Computed values

- tetragonal MgSb2 in No. 98: r²SCANh calculated band gap 1.60 eV
- tetragonal ZnAu2K2 in No. 139: r²SCAN calculated band gap 0.00 eV